Simulation summary

compound  space group  system  method  remark  result
α-Ga2O3  R-3c  interstitial Cr  r2SCAN with HSE06 band edges  a lower state may be missing; an unsure finite-size correction; such peaks were too low in GaN  PL peak position for radiative hole capture by the +2 charge state 2.59 eV
rutile titania  P4₂/mnm, no. 136  bismuth incorporated on the titanium sublattice (Bi_{Ti})  r2SCAN with HSE06 band edges  such peaks were too low in GaN; this method missed its lab check on levels  peak emission energy E_em for electron capture at charge 0 (if radiative) 0.99 eV
aluminum nitride (AlN)  -  iridium incorporated on the aluminum sublattice (Ir_{Al})  r2SCAN with HSE06 band edges  such peaks were too low in GaN  peak emission energy E_em for electron capture at charge +1 (if radiative) 2.54 eV
B-Ta2O5  C2/c  C on Ta's site  r2SCAN with HSE06 band edges  such peaks were too low in GaN; this method missed its lab check on levels  peak emission energy E_em for electron capture at charge 0 (if radiative) 2.20 eV
h-boron nitride  P6₃/mmc, no. 194  sodium incorporated on the boron sublattice (Na_{B})  r2SCAN+rVV10 with HSE06 band edges  such peaks were too low in GaN  PL peak position for radiative hole capture by the -1 charge state 1.60 eV
CuAu-ordered GaAlAs₂  P-4m2, no. 115  hafnium incorporated on the aluminum sublattice (Hf_{Al}), an ordered alloy  r2SCAN with HSE06 band edges  such peaks were too low in GaN; this method missed its lab check on levels  PL peak position for radiative hole capture by the 0 charge state 1.36 eV
HZO (HfZrO₄)  Cmmm, no. 65  gadolinium incorporated on the hafnium sublattice (Gd_{Hf})  r2SCAN with HSE06 band edges + a polaron self-interaction correction  such peaks were too low in GaN; this method missed its lab check on levels  peak emission energy E_em for electron capture at charge 0 (if radiative) 3.43 eV
α-quartz SiO2  P3221  F on O's site  r2SCAN with HSE06 band edges  such peaks were too low in GaN; this method missed its lab check on levels  PL peak position for radiative hole capture by the -1 charge state 2.27 eV
ferroelectric lithium tantalate  R3c, no. 161  silicon incorporated on the oxygen sublattice (Si_{O})  r2SCAN with HSE06 band edges  an unsure finite-size correction; such peaks were too low in GaN  PL peak position for radiative hole capture by the +4 charge state 2.19 eV
α-silicon nitride  -  phosphorus incorporated on the silicon sublattice (P_{Si}), on the 6c site with 4 N neighbours at a mean 1.73 Å  r2SCAN with HSE06 band edges  such peaks were too low in GaN; this method missed its lab check on levels  PL peak position for radiative hole capture by the -1 charge state 1.67 eV
indium(III) phosphide (InP)  -  molybdenum incorporated on the indium sublattice (Mo_{In})  r2SCAN+rVV10 with HSE06 band edges  such peaks were too low in GaN  PL peak position for radiative hole capture by the 0 charge state 0.96 eV
alpha-aluminium fluoride  R-3c, no. 167  cobalt at an interstitial site (Coᵢ)  r2SCAN with HSE06 band edges  a lower state may be missing; an unsure finite-size correction; such peaks were too low in GaN  peak emission energy E_em for electron capture at charge +2 (if radiative) 3.76 eV
3C-SiC  F-43m  interstitial Pt  r2SCAN with HSE06 band edges  a lower state may be missing; such peaks were too low in GaN  peak emission energy E_em for electron capture at charge +2 (if radiative) 0.76 eV
Al₇BN₈  Cm, no. 8  molybdenum incorporated on the aluminum sublattice (Mo_{Al}), an ordered alloy, on the 4b site with 4 N neighbours at a mean 1.90 Å  r2SCAN with HSE06 band edges  such peaks were too low in GaN  peak emission energy E_em for electron capture at charge +2 (if radiative) 2.08 eV
C  Fd-3m  interstitial Cl  r2SCAN with HSE06 band edges  a lower state may be missing; such peaks were too low in GaN  PL peak position for radiative hole capture by the -1 charge state 2.94 eV
α-aluminum oxide  -  sulfur incorporated on the oxygen sublattice (S_{O})  r2SCAN with HSE06 band edges  such peaks were too low in GaN  peak emission energy E_em for electron capture at charge +1 (if radiative) 4.99 eV